Calculated properties

PW6B95-D3(BJ)//ωB97X-D3(BJ) gives the pre-reaction complex of the gas-phase protolysis MoBr₄ + (CH₃)₃CNH₂ → Mo((CH₃)₃CNH)Br₃ + HBr (on the triplet surface) (remark: not checked against measurements) an enthalpy at 298 K relative to the separated reactants of -95.8 kJ/mol.
PBE0-D3(BJ)//ωB97X-D3(BJ) predicts that the product complex of the gas-phase ligand exchange Ta(N(CH3)2)5 + Al(CH3)3 → Ta(N(CH3)2)4(CH3) + Al(N(CH3)2)(CH3)2 (total electron spin 0) (remark: not checked against measurements) has an enthalpy at 298 K relative to the separated reactants of -78.9 kJ/mol.
r2SCAN-D4//ωB97X-D3(BJ) gives the post-reaction adduct of the vapor-phase protonolysis Zr(N(CH₃)₂)4 + N₂H₄ → Zr(N(CH₃)₂)3(NH₂NH) + HN(CH₃)₂ (total electron spin 0) (remark: not checked against measurements) an enthalpy at 298 K relative to the separated reactants of -81.3 kJ/mol.
r2SCAN-D4//ωB97X-D3(BJ) gives the reactant complex of the gas-phase ligand exchange Ga(C2H5)3 + SiH3N(CH3)2 → Ga(N(CH3)2)(C2H5)2 + SiH3CH2CH3 (singlet) (remark: not checked against measurements) an enthalpy at 298 K relative to the separated reactants of -65.2 kJ/mol.
PW6B95-D3(BJ)//ωB97X-D3(BJ) (ωB97X-V for some structures) predicts that the product complex of the gas-phase abstraction Ru(chd)(CO)3 + O → Ru(cyclo[CH2CHCHCHCHCH])(CO)3 + OH (triplet; chd: 1,3-cyclohexadiene) (remark: not checked against measurements) has an enthalpy at 298 K relative to the separated reactants of -232.2 kJ/mol.
PBE0-D3(BJ)//ωB97X-D3(BJ) predicts that the product complex for the gas-phase ligand-exchange reaction MoO₂(CH₃)Cl + Al(CH₃)₃ → MoO₂(CH₃)₂ + Al(CH₃)₂Cl (total electron spin 0) (remark: not checked against measurements) has an enthalpy at 298 K relative to the separated reactants of -155.2 kJ/mol.
ωB97M-V//ωB97X-D3(BJ) predicts that the product complex for the gas-phase ligand-exchange reaction In(C₂H₅)Cl₂ + Zn(C₂H₅)₂ → In(C₂H₅)₂Cl + Zn(C₂H₅)Cl (total electron spin 0) (remark: not checked against measurements) has an enthalpy at 298 K relative to the separated reactants of -147.8 kJ/mol.
PBE0-D3(BJ)//ωB97X-D3(BJ) gives the reactant complex of the gas-phase oxidative addition Cu(acac) + H2O → CuH(acac)(OH) (singlet; acac: acetylacetonate) (remark: not checked against measurements) an enthalpy at 298 K relative to the separated reactants of -64.6 kJ/mol.
PW6B95-D3(BJ)//ωB97X-D3(BJ) gives the reactant complex of the gas-phase protolysis MoOCl3 + HCOOH → MoO(HCOO)Cl2 + HCl (doublet) (remark: not checked against measurements) an enthalpy at 298 K relative to the separated reactants of -82.9 kJ/mol.
PW6B95-D3(BJ)//ωB97X-D3(BJ) predicts that the reactant complex of the gas-phase reaction MoO2(acac)2 + cyclo[NHSiH2NHSiH2] → MoO2(NHSiH2NHSiH2OC(CH3)(CHC(O)(CH3)))(acac) (singlet; second reactant: a molecular model of a silazane ring of two Si; surface modeled: silicon nitride; acac: acetylacetonate) (remark: not checked against measurements; a structure keeps a stray imaginary mode) has an enthalpy at 298 K relative to the separated reactants of -36.1 kJ/mol.
r2SCAN-D4//ωB97X-D3(BJ) gives an intermediate in the gas-phase ligand-exchange reaction ZrF₄ + Al(N(CH₃)₂)3 → Zr(N(CH₃)₂)F₃ + Al(N(CH₃)₂)2F (singlet, with both the reactant and the product bonds) (remark: not checked against measurements) an enthalpy at 298 K relative to the separated reactants of -198.4 kJ/mol.
PW6B95-D3(BJ)//ωB97X-D3(BJ) predicts that the reactant complex of the gas-phase reaction Hf(CH3O)(MeCp)2(CH3) + HOSiH2OSiH2OH → Hf(OSiH2OSiH2OH)(CH3O)(MeCp)2 + CH4 (singlet; path: direct proton transfer from the second OH; second reactant: a molecular model of a pair of neighbouring silanols; surface modeled: silica) (remark: not checked against measurements) has an enthalpy at 298 K relative to the separated reactants of -54.8 kJ/mol.